At the HSE06 level, a neutral H interstitial (H$_\text{i}$) in Mn (manganese) in Cmcm (24-atom supercell) shows a D(E) averaged from about 0.4 eV below to about 0.4 eV above E$_F$ of 0.766 states/eV per atom.
At the r2SCAN level, WRh2Co in Amm2 shows a D(E) averaged from about 0.4 eV below to about 0.4 eV above E$_F$ of 0.540 states/eV per atom, a spin polarization near the Fermi level of 0.97 % and a maximum spin magnetic moment on a single atom of 1.524 μB.
At the PBEsol level, the (110) surface of CeN in Fm-3m (8.8 Å film) shows a D(E) averaged from about 0.2 eV below to about 0.2 eV above E$_F$ of 2.214 states/eV per atom.
According to r2SCAN, Zr substituting for Ta (ZrTa) (site 1 of 3) in ordered Ta$_{0.875}$Nb$_{0.125}$ in I4/mmm (dopant: Zr, 3.57%) has a D(E) averaged from about 0.4 eV below to about 0.4 eV above E$_F$ of 1.311 states/eV per atom.
At the HSE06 level, a neutral La-on-Nb antisite (LaNb) in La$_2$NbO$_5$ in I4/m (32-atom host supercell, chemical potentials taken from the elemental phases) (remark: doubtful: it includes the strain energy of another functional's geometry) shows an energy of formation of 1.02 eV.
At the SevenNet-l3i5 (machine-learned potential) level, the (11$\bar{2}$0) surface of RhPt$_3$ in R$\bar{3}$m (12.4-Å-thick slab) shows a specific surface energy of 1.43 J/m^2.
According to r2SCAN, LaAuZnAs2 in P3m1 has a calculated E$_{gap}$ of 0.00 eV.
According to PBEsol, In$_2$ZrF$_6$ in C2/m (remark: doubtful: it relaxed to a cell whose proportions differ from the given one's by over 8%) has an enthalpy of formation of -2.80 eV/atom.
According to HSE06, a neutral N interstitial (N$_\text{i}$) in Zr$_6$CN in P$\bar{3}$1c (32-atom supercell) has a D(E) averaged from about 0.4 eV below to about 0.4 eV above E$_F$ of 0.619 states/eV per atom.
At the r²SCAN+D3(BJ) level, ordered ZnSn$_{0.5}$Ge$_{0.5}$As$_2$ in I$\bar{4}$ shows an effective mass of electrons of 0.04 mₑ.
At the PBEsol+SOC level, the (10$\bar{1}$0) surface of Li$_3$SmBi$_2$ in P$\bar{3}$m1 (8.1-Å-thick slab) shows a work function φ of 3.75 eV.
In experiments on MnAl (τ, P4/mmm), the ordered moment is 1.94 μB (for Mn). According to LAK, tau-manganese aluminum in P4/mmm has a D(E) averaged from about 0.4 eV below to about 0.4 eV above E$_F$ of 0.570 states/eV per atom, a spin polarization near the Fermi level of -48.30 % and a maximum spin magnetic moment on a single atom of 3.567 μB.
At the r²SCAN+D3(BJ)-ATM+SOC level, the (10$\bar{1}$0) surface of Sc$_6$ZnBi$_2$ in P$\bar{6}$2m (13.5-Å-thick slab) shows a calculated E$_{gap}$ of 0.00 eV.
At the r2SCAN level, Mn substituting for Pd (MnPd) in Pd$_2$In$_3$ in P$\bar{3}$m1 (substitution level 1/12) shows a unit-cell parameter a of 4.571 Å, a lattice constant c of 5.547 Å, an average nearest-neighbor distance at the 11-coordinate dopant site of 2.891 Å and a volume change per atom of 0.636 %.
At the PET-OMAD-S (machine-learned potential) level, PdCuIn$_4$ in I422 shows an enthalpy of formation of -0.22 eV/atom.
According to HSE06, Eu substituting for Ca (EuCa) in CaCuF$_5$ in P$\bar{1}$ (substitution level 1/4) (remark: not the ground state) has a D(E) averaged from about 0.4 eV below to about 0.4 eV above E$_F$ of 0.052 states/eV per atom, a spin polarization near the Fermi level of -100 %, a cell spin magnetic moment of 13 μB and a maximum spin magnetic moment on a single atom of 5.929 μB.
According to PET-OMAD-S (machine-learned potential), Cu$_2$GaBS$_4$ in C2 has a mean atomic volume of 15.9 Å3/atom.
At the HISS level, S substituting for Se in Mg2CuGaSe4 in I-42m (1 in 20) shows a calculated widest gap in the density of states around E$_F$ of 2.752 eV and a calculated energy gap between occupied and unoccupied states of 2.752 eV.
According to PBE0, a neutral Fe vacancy (VFe) in Sr$_3$HfFe$_2$O$_9$ in P$\bar{3}$m1 (45-atom supercell) has a cell spin magnetic moment of 16 μB and a maximum spin magnetic moment on a single atom of 3.180 μB.
According to PET-OMat-S (machine-learned potential), Sr$_2$GeS$_4$ in Fddd has a modulus of rigidity (Hill average) of 21.06 GPa, an isotropic Young's modulus in the Voigt–Reuss–Hill (VRH) scheme of 52.97 GPa, a highest Gamma-point phonon wavenumber of the calculated cell of 377.6 1/cm, a Poisson's ratio (Voigt–Reuss–Hill average) of 0.258, a polycrystalline P-wave velocity of 4.536 km/s and a v$_t$ (polycrystal) of 2.592 km/s.
According to r2SCAN, Sc$_6$SiSe$_5$ in C2/m has an enthalpy of formation of -1.72 eV/atom.
According to r²SCAN+D3(BJ)+SOC, a neutral Ta interstitial (Ta$_\text{i}$) in TaWMoP$_3$ in Pmm2 (48-atom supercell) has a D(E) averaged from about 0.4 eV below to about 0.4 eV above E$_F$ of 0.408 states/eV per atom.
According to HISS, a slab cut parallel to the (001) plane of Co$_2$PtNi$_2$ (t$_{film}$ ≈ 8 Å, surface ∥ parent {110}_tet, Fe replacing the outermost Co) has a work function φ of 3.48 eV.
According to mBEEF, Sr2GeNAs in P21/m has a calculated E$_{gap}$ of 0.38 eV.